Calculated properties

Q: What does HSE06 with spin-orbit coupling give for matlockite-type strontium fluoroiodide?
A: The excess of the least direct gap over the band gap with spin-orbit coupling in HSE06 is 0.00 eV.